Computed values

formula, space group, method, result
BaGe2La2S8, Cc, r²SCAN+rVV10, incompressibility 42 GPa
B6CrZr2, P6/mmm, r2SCAN, "ε″ (interband, 3 eV) 15; ε″ (interband, 5 eV) 9.8"
AlCuIrTa, F-43m, r2SCAN, distance between the nearest iridium and aluminum atoms 2.66 Å; distance between the nearest tantalum and copper atoms 2.66 Å; distance between the nearest tantalum and iridium atoms 2.66 Å
BeSi3Yb2, Fmmm, r2SCAN, real part of the dielectric function at 633 nm 6.5; Im(ε) at 633 nm 14